amorphous indium gallium zinc oxide with an atomic ratio of In:Ga:Zn = 4:2:3, O atom (bonded to 2 In and 2 Zn at 2.02 to 2.26 Å), pristine structure from quench run 3 | r2SCAN with semicore states (remark: such values missed their lab check; a learned potential made the glass) | ¹⁷O quadrupole coupling constant (C_Q): -1.41 MHz
bare copper(111), reaction HfI4 → HfI3* + I* at a full inhibitor layer of acetic acid (bound by AcOH → C2H3O2* + ½ H2; 6.7 per nm²), less one molecule per cell,, 1.48 nm² supercell | rev-vdW-DF2//r2SCAN+rVV10 (remark: not checked against measurements; from a constrained structure, not a true saddle; the inhibitors move aside, over an unknown barrier; the top may be a constrained point on the way into the layer) | transition-state energy referenced to the reactants at infinite separation: 0.23 eV | transition-state destabilization by the inhibitor (positive if raised), inhibited minus uninhibited surface at their respective best sites: 2.20 eV
one N atom replacing one O atom in amorphous In-Ga oxide (In:Ga atomic ratio 2:1), fourfold O site in the pristine host, with Ga at 1.90 Å and In at 2.14, 2.20 and 2.43 Å | HSE06 hybrid DFT (remark: a learned potential made the glass; not checked against measurements, and a related check on crystals missed; one site in one model) | transition level (+/-) above E_v: 1.86 eV
single F-for-O substitution in an amorphous oxide with cation composition In:Ga:Zn = 1:3:2, fluoride-type F with nearest neighbors Zn and In at 1.94 and 2.29 Å, defect in the +1 state | r2SCAN meta-GGA (remark: a learned potential made the glass) | highest harmonic wavenumber of the defect with the host atoms frozen: 390 cm-1 | atoms-in-molecules (AIM) charge on that fluorine atom: -0.78 e
amorphous SiO2 surface bearing 4.1 OH groups per nm², reaction [CHO2]* + MoCl5 → Cl* + [CHO2]MoCl4 at a full inhibitor layer of HCOOH (bound by HCOOH + OH* → CHO2* + H2O; 4.1 per nm²), less one molecule per cell,, A = 1.45 nm², P = 10 Pa | transition-state theory on optB88-vdW//r2SCAN+rVV10 (remark: not checked against measurements; a higher saddle may lie on the way; an unconfirmed saddle; one patch of a glass that a learned potential made; the separated products may be too high; the slab has a lower form; with estimated vibrations) | log10(net TOF / s⁻¹) at 250 °C, without competing reactions: -2.7 | log10(net TOF / s⁻¹) at 400 °C, without competing reactions: -2.5 | log10(net TOF / s⁻¹) at 550 °C, without competing reactions: -2.3
Ru(0001) with a terrace F coverage of 4.0 nm⁻², etch step *RuO2F + *F → RuO2F2(g) (the Ru is an adatom, and takes F from the terrace), 1.01 nm² surface cell | rev-vdW-DF2//r2SCAN+rVV10 (remark: not checked against measurements; a structure isn't fully relaxed) | E_rxn to the adsorbed product (lowest-energy configuration found): 0.45 eV | desorption energy of the gaseous product from its lowest adsorbed form found: 4.53 eV
bare α-Al2O3(1-102), surface O atom (bonded to 3 Al; level with the surface's top heavy atom; one of 10 alike) | r2SCAN on r2SCAN+rVV10 geometries | O Bader charge (ground state): -1.64 e | Bader charge of O with the core hole (hole charge included): -0.92 e
bare anatase TiO2(101), etch step PF3(g) → F (on 1 Ti) + PF2 (on 1 O and 1 Ti) (PF3 breaking its P-F bond), 1.16 nm² cell | r2SCAN+rVV10 | change in surface-normal dipole per cell with products adsorbed vs. the pre-reaction surface (outward positive): -0.23 e Å
AlN, interstitial C atom, at the chemical-potential limit giving the lowest formation energy, Δμ(C) = 0 eV (elemental reference) | r2SCAN with HSE06 band edges (remark: a lower state may be missing; not checked against measurements) | formation energy (charge +2, Fermi level at VBM): 1.83 eV | formation energy (charge +1, Fermi level at VBM): 3.88 eV | formation energy (charge 0, Fermi level at VBM): 6.75 eV | formation energy (charge -1, Fermi level at VBM): 10.62 eV | formation energy (charge -2, Fermi level at VBM): 15.02 eV | formation energy (E_F = E_g/2): 6.68 eV
the gas-phase reaction CH3C(CH3)C(CH3)CH3 → dmbd + H2, dmbd: 2,3-dimethylbutadiene | ωB97M(2)//PBE0-D3(BJ) (remark: the same calculation in ωB97M-V missed its lab check on main-group barriers) | activation enthalpy ΔH‡ at 298 K, one step: 266.0 kJ mol⁻¹
a-Si:H (10% H, H12Si108 cell), reaction Si-H + H2 → Si-H + H2 of one molecule with one Si-H bond, at a 1.5 Å bond chosen as representative, where the Si under attack has one H neighbor at 1.50 Å and three Si at 2.38, 2.39 and 2.41 Å, and the leaving H is bound to 1 Si | r2SCAN on r2SCAN+rVV10 geometries (remark: barely checked against measurements; a learned potential made the glass; other bonds change too; probably about 0.2 eV too low, to judge by coupled cluster on molecules) | barrier height from the molecule's lowest-energy configuration adjacent to the bond: 2.35 eV
hydrogen-terminated Si(001)-2×1 surface with SB steps in the rebonded configuration, reaction SiH4(g) + H* → SiH3* + H2(g) (exchange with a surface group; the molecule's Si atom gives one of its own H atoms to the leaving group, and takes the surface's) at a surface Si atom that is rebonded to a step, 4.73 nm² surface cell | rev-vdW-DF2//r2SCAN+rVV10 (remark: not checked against measurements) | forward reaction barrier from the adsorbed state: 2.17 eV | apparent barrier referenced to separated reactants: 1.96 eV | reverse barrier from the adsorbed products: 2.23 eV | overall kinetic barrier for reaction and desorption (largest cumulative climb between any state and a later one): 2.17 eV
Al(N(CH3)2)2Br* dissociation to Al(N(CH3)2)Br* + N(CH3)2* on the Al/Sc termination of Al3Sc(111) | harmonic transition-state theory on optB88-vdW//rev-vdW-DF2 (remark: the same calculation in rev-vdW-DF2 missed its lab check on barriers) | 200 °C forward rate constant, log10(k/s⁻¹): 6.4 | 300 °C forward rate constant, log10(k/s⁻¹): 7.6 | 400 °C forward rate constant, log10(k/s⁻¹): 8.4 | base-10 logarithm of the per-site reverse rate constant in s⁻¹ at 300 °C and unit coverages: 7.6 | log₁₀ of the surface reaction probability per collision from the gas phase at 300 °C: 0.0
gaseous H2S⁺, doublet, cation of: hydrogen sulfide | ωB97X-D3(BJ) | Hirshfeld charge on S: 0.64 e | Hirshfeld charge q(H) per atom: 0.18 e | Hirshfeld spin population ρ_spin(S): 0.95 | Hirshfeld spin population ρ_spin of each H: 0.02
a-InGaZnO4 (cooling rate 270 K/ps), O atom (bonded to 1 Ga and 3 Zn at 1.83 to 2.24 Å), pristine structure from quench run 3 | r2SCAN meta-GGA (remark: such values missed their lab check; a learned potential made the glass) | ¹⁷O quadrupole coupling constant (C_Q): -3.08 MHz | η (EFG): 0.84
gaseous N2O⁻, doublet, anion of: nitrous oxide | ωB97X-D3(BJ) (remark: the ion is at best metastable) | N–N distance: 1.182 angstrom | N-O bond distance: 1.299 angstrom | N-N-O angle: 133 degrees
amorphous indium gallium zinc oxide with an atomic ratio of In:Ga:Zn = 3:1:2, O atom (bonded to 1 Ga and 3 Zn; 2.55 Å from the defect) at an O vacancy (charge 0; the missing O was bonded to 1 In, 1 Ga and 2 Zn; nearest metals Ga at 1.8 Å, Zn at 1.9 Å, Zn at 2.4 Å, In at 2.5 Å and In at 3.4 Å) | HSE06 on r2SCAN geometries (remark: such values missed their lab check; a learned potential made the glass) | ¹⁷O quadrupole coupling constant (C_Q): 4.60 MHz
Si dangling bond (backed by one Ge, one O and one Si) near the interface of HfO2/SiO2 on Si0.75Ge0.25(001) strained to Si, depth 0.6 Å in Si0.75Ge0.25 from interface 1, upper Si0.75Ge0.25(001)/SiO2 interface | HSE06 hybrid DFT (remark: one site in one model; this method failed its lab check on Si and SiC) | ε(+1/0) − E_VBM, Si0.75Ge0.25: 0.27 eV
gas-phase dissociation Mg(OH)(OMe)⁻ → Mg(OMe)⁻ + OH | ωB97M-V//ωB97X-D3(BJ) (remark: not checked against measurements) | ΔE of dissociation at 0 K: 3.66 eV
Cu2O(100) surface bearing 5.6 bridging OH groups per nm², representing the native oxide of copper, reaction O-H* + Hf(OiPr)4 → O-Hf(OiPr)3* + iPrOH (Hf(OiPr)4 = tetraisopropoxohafnium), 1.43 nm² supercell | HSE06-D3(BJ)//r2SCAN+rVV10 (remark: not checked against measurements) | adsorbed-product state energy with respect to the isolated reactants: -2.02 eV | ΔE_r for non-interacting reactants going to non-interacting products: -1.34 eV | ΔE_des (gaseous product): 0.67 eV
clean (111) surface of aluminum, O atom (bonded to 2 H, and to Al of the surface) of intact adsorbed H2O, θ = 0.91 nm⁻² | RPBE ΔSCF on r2SCAN+rVV10 geometries (remark: not checked against measurements) | ΔBE(O 1s) vs. O bonded to 2 H in gas-phase H2O, after adding the work function Φ of the adsorbate-free surface: -1.82 eV
gas-phase dissociative ionization e⁻ + C5Me5 → C9H12⁺ (SMILES CC1=C(C)C(C)=C(C)[C]1) + CH3 + 2 e⁻, parent molecule: pentamethylcyclopentadienyl radical | r2SCAN-D4//ωB97X-D3(BJ) (remark: not checked against measurements; a ground state's spin is unsure) | thermochemical onset at 0 K: 11.13 eV
a free-standing (100) film of 6 cation layers cut from antipolar orthorhombic (Pbca) ZrO2, indexed on a 10.1 × 5.3 × 5.1 Å cell, with 2 × (O replaced by NH) on each face per 27 Å² cell | r2SCAN+rVV10 (remark: not checked against measurements; sensitive to the arrangement of H) | magnitude of the vacuum potential step across the slab: 0.00 eV | ionisation potential shift relative to the clean slab (measured from the bulk valence band maximum, averaged over the two faces): -1.47 eV
ThCr2Si2-type YIr2Si2 | TASK (remark: not checked against measurements) | product of bulk resistivity and electron mean free path for current along a, with constant mean free path: 21.3 ×10⁻¹⁶ Ω m² | product of bulk resistivity and electron mean free path for current along c, with constant mean free path: 12.5 ×10⁻¹⁶ Ω m² | ρλ averaged over directions at constant λ: 17.3 ×10⁻¹⁶ Ω m²
gas-phase dissociative ionization e⁻ + SiH2Ph → SiHPh⁺ + H + 2 e⁻ | B2GP-PLYP-D3(BJ)//ωB97X-D3(BJ) (remark: not checked against measurements) | thermochemical onset at 0 K: 10.49 eV
Nb2C in P-3m1, No. 164, cell and coordinates from the r²SCAN meta-GGA | HSE06 + Boltzmann transport with a constant relaxation time (remark: the same calculation in r2SCAN missed its lab check on Hall coefficients for a constant mean free path; the lattice has imaginary phonons at 295 K in one or more functionals) | normal Hall coefficient at 295 K (low field along a, negative for n-type conduction): -31.2 ×10⁻¹⁰ m³/C | normal Hall coefficient at 295 K in a weak magnetic field parallel to c (negative for n-type conduction): -22.4 ×10⁻¹⁰ m³/C | direction-averaged ordinary low-field Hall coefficient R_H at 295 K (negative for electrons): -28.3 ×10⁻¹⁰ m³/C
bixbyite In2O3 in Ia-3, No. 206, In-site Mo, 6-coordinate In site, mean In–O bond length 2.19 Å, spin-only moments 0 μB (charge +3) and 1 μB (charge +2) | r2SCAN meta-GGA (remark: the host also self-traps holes; such barriers missed their lab check, and real ones can be far lower) | classical thermal barrier for hole capture from the 1D configuration-coordinate model, starting charge state +2: 0.04 eV
the third transition state in the aqueous cleavage of the Ta-O bond of TaO(OH)2-OTaO(OH)2 (a cluster model of Ta2O5) by HF2⁻ with NH4⁺, 3 further explicit waters, etchant at 1 mol/L, its parts already together, a path on which the metal first binds the new group; at this point: 3 H transfers | ωB97M-V/SMD//B3LYP-D4 | Wiberg bond index of the Ta–O bond to the leaving group: 0.69 | IAO partial charge of the central Ta: 2.04 e | IAO charge q(O) of the leaving atom: -0.85 e
gaseous SnH(SiH3), name: hydrido(silyl)tin | ωB97M-V//ωB97X-D3(BJ) (remark: not checked against measurements) | VIE: 8.39 eV | adiabatic ionization energy (AIE) including structural rearrangement of the cation: 7.34 eV | electron affinity at the fixed neutral geometry: 1.45 eV | adiabatic electron affinity (EA_a): 1.56 eV | negative-ion vertical detachment energy: 1.61 eV
Ir-site Si at the [1-10] symmetric tilt Σ3 (112) grain boundary in CsCl-type IrAl, Ir-site substitution at the loosest site, GB area per solute 0.88 nm² | r2SCAN meta-GGA (remark: not checked against measurements) | segregation energy relative to a substitutional site in bulk IrAl (negative = favorable segregation): -0.02 eV
Si0.5Ge0.5(100)-(2×1), with one H on each dimer atom, etch step (*Ge)2(*GeH)SiH + HF(g) → (*Ge)2SiHF + *GeH2 (HF breaking the Si-Ge dimer bond), bonded neighbors of one Si in the initial state: H (1.49 Å), Ge (2.38 Å), Ge (2.39 Å), Ge (2.44 Å), lateral cell area 1.22 nm² | RPBE//r2SCAN+rVV10 (remark: r2SCAN+rVV10 missed its lab check on barriers; one random arrangement of the alloy) | intrinsic barrier from the adsorbed state: 1.40 eV | energy of the TS referenced to the separated reactants: 1.44 eV | E_a,rev: 2.10 eV | effective activation energy E_a,eff (largest uphill climb from any state to a later one): 1.44 eV
amorphous indium gallium zinc oxide with an atomic ratio of In:Ga:Zn = 1:1:2, Ga atom (bonded to 4 O; 2.89 Å from the defect) at interstitial H (charge -1; as a hydroxyl; nearest metals Zn at 2.5 Å, Zn at 2.6 Å, Ga at 2.9 Å, In at 3.4 Å and Ga at 3.5 Å) | HSE06 on r2SCAN geometries (remark: such values missed their lab check; a learned potential made the glass; metals trap two of the electrons, and in HSE06 such forms are almost never as stable as charge +1; the sign means little, as η is near 1) | NQCC C_Q for Ga-71: 17.2 MHz